Calculated properties

product complex of the gas-phase ligand exchange Ni(CH2CHCH2)Cp + AlH3 → NiH(CH2CHCH2) + AlH2Cp, in the singlet electronic state; r2SCAN-D4//ωB97X-D3(BJ) (remark: not checked against measurements); H − H(separated reactants) at 298 K -114.5 kJ/mol
product complex of the gas-phase reaction Hf(CH3O)3Cp + SiH3OH → Hf(OSiH3)(CH3O)2Cp + CH3OH, singlet; second reactant: a molecular model of a lone silanol, in its smallest model; surface modeled: silica; r2SCAN-D4//ωB97X-D3(BJ) (remark: not checked against measurements); H − H(separated reactants) at 298 K -62.1 kJ/mol